First-principles data

Task: estimate the r²SCAN+rVV10 result for the reaction HfCl4 → HfCl3* + Cl* at a full inhibitor layer of butylphosphonic acid (bound by BuPO3H2 → PC4H10O3* + H*; 3.8 per nm²), less one molecule per cell, on bare TiSi2(001) in the C54 phase (1.57 nm² supercell) (remark: an unconfirmed saddle; other bonds change too; the slab has a lower form).
Answer: transition-state Bader charge of the reacting Hf atom 2.28 e and transition-state Bader charge of the reacting Cl atom -0.67 e

Q: What does r²SCAN+rVV10 give for the reaction O-HfCl3* + NH3 → O-HfCl2(NH2)* + HCl (co-reactant's ligand exchange; following O-H* + HfCl4 → O-HfCl3* + HCl; the grafted Hf is bonded to one O and one OH of the surface) on SiO2(101) surface (α-cristobalite) bearing 4.9 OH/nm² as single silanols (1.63 nm² surface cell) (remark: the saddle may be that of another motion)?
A: The transition-state Bader charge of the reacting Hf atom is 2.57 e, the transition-state Bader charge of the reacting Cl atom is -0.28 e, the transition-state Bader charge of the reacting N atom is -1.35 e and the transition-state Bader charge of the reacting H atom is 0.31 e.

Task: estimate the r²SCAN+rVV10 result for the ligand transfer F* + SiCl2(CH3)2 → Cl* + SiFCl(CH3)2, which hands Cl to a top Hf atom (originally bonded to 5 F and 1 O) on a-HfO2 surface, F surface density 6.7 nm⁻² (1.19 nm² surface cell) (remark: one patch of a glass that a learned potential made; the surface is metastable, as it has a lower form).
Answer: transition-state Bader charge of the reacting Hf atom 2.80 e, transition-state Bader charge of the reacting F atom -0.82 e, transition-state Bader charge of the reacting Si atom 2.96 e and transition-state Bader charge of the reacting Cl atom -0.71 e

Task: estimate the r²SCAN+rVV10 result for the reaction HfCpCl3 → Hf(C5H5)Cl2* + Cl* (HfCpCl3 = trichloro(cyclopentadienyl)hafnium) at a full inhibitor layer of aniline (bound by aniline → C6H6N* + ½ H2; 1.9 per nm²) on bare Ru(0001) (1.57 nm² cell) (remark: an unconfirmed saddle; the inhibitors move aside, over an unknown barrier).
Answer: transition-state Bader charge of the reacting Hf atom 2.04 e and transition-state Bader charge of the reacting Cl atom -0.62 e

Q: What does r²SCAN+rVV10 give for the reaction Hf(NMe2)4 → Hf(NMe2)3* + NMe2* (Hf(NMe2)4 = tetrakis(dimethylamido)hafnium) at a full inhibitor layer of hexafluoroacetylacetone (enol) (bound by Hhfac → C5HO2F6* + ½ H2; 2.7 per nm²), less one molecule per cell, on bare Cu(111) (1.48 nm² cell) (remark: the inhibitors move aside, over an unknown barrier)?
A: The transition-state Bader charge of the reacting Hf atom is 2.26 e and the transition-state Bader charge of the reacting N atom is -1.12 e.

Task: estimate the r²SCAN+rVV10 result for the reaction N-Hf(C5H5)(NMe2)2* + N2H4 → N-Hf(C5H5)(NMe2)(NHNH2)* + HNMe2 (co-reactant's ligand exchange; following N-H* + HfCp(NMe2)3 → N-Hf(C5H5)(NMe2)2* + HNMe2; the grafted Hf is bonded to one NH of the surface) on β-Si3N4(0001) with 6.0 surface NH2 and 6.0 surface NH species per square nanometre (1.50 nm² surface cell).
Answer: transition-state Bader charge of the reacting Hf atom 2.41 e and transition-state Bader charge of the reacting H atom 0.49 e